According to r²SCAN, the (001) face of Ba-Eu-Zn compound Ba2EuZn2 (No. 139) has a r²SCAN adsorption energy E_ads of molecularly adsorbed N2 of -0.84 eV.

At the r²SCAN level, the (101) surface of ScTiCo2Si2 (P21/m) shows a r²SCAN adsorption energy E_ads of molecularly adsorbed N2 of -1.27 eV.

At the r²SCAN level, the (13-1) surface of TiTaGeSi3 (C2) shows a r²SCAN adsorption energy E_ads of molecularly adsorbed N2 of -1.00 eV.

According to r²SCAN, the (210) face of tantalum cobalt silicide (TaCoSi) (No. 62) has a r²SCAN adsorption energy E_ads of molecularly adsorbed N2 of -0.95 eV.

At the r²SCAN level, the (001) face of actinium osmium sulfide (Ac5OsS4) (No. 87) shows a r²SCAN adsorption energy E_ads of molecularly adsorbed N2 of -1.21 eV.

According to r²SCAN, the (001) surface of Y4Ge3Si (Pmm2) has a r²SCAN adsorption energy E_ads of molecularly adsorbed N2 of -0.83 eV.

At the r²SCAN level, the (001) surface of Y4Ge2N (I4/mmm) shows a r²SCAN adsorption energy E_ads of molecularly adsorbed N2 of -0.48 eV.

According to r²SCAN, the (191) face of Hf-Ru-Ga compound Hf2Ru5Ga2 (No. 63) has a r²SCAN adsorption energy E_ads of molecularly adsorbed N2 of -1.53 eV.

According to r²SCAN, the (001) face of lanthanum indium oxide (La7In3O2) (No. 139) has a r²SCAN adsorption energy E_ads of molecularly adsorbed N2 of -1.07 eV.

According to r²SCAN, the (101) face of Hf-Ni-Sn compound Hf2Ni2Sn (No. 136) has a r²SCAN adsorption energy E_ads of molecularly adsorbed N2 of -1.18 eV.

At the r²SCAN level, the (001) face of calcium palladium zinc phosphide (Ca2Pd7ZnP3) (No. 119) shows a r²SCAN adsorption energy E_ads of molecularly adsorbed N2 of -0.29 eV.

According to r²SCAN, the (113) face of Ti-Ru-Os-Al compound TiRu2OsAl2 (No. 123) has a r²SCAN adsorption energy E_ads of molecularly adsorbed N2 of -1.04 eV.

At the r²SCAN level, the (100) surface of Ca3InO (Pm-3m) shows a r²SCAN adsorption energy E_ads of molecularly adsorbed N2 of -1.08 eV.

At the r²SCAN level, the (110) face of La-Mn-Ni compound LaMn2Ni3 (No. 65) shows a r²SCAN adsorption energy E_ads of molecularly adsorbed N2 of -1.80 eV.

According to r²SCAN, the (0001) face of Mn-Ir compound MnIr3 (No. 194) has a r²SCAN adsorption energy E_ads of molecularly adsorbed N2 of -0.73 eV.

According to r²SCAN, the (001) surface of YThSi2 (C2/c) has a r²SCAN adsorption energy E_ads of molecularly adsorbed N2 of -1.18 eV.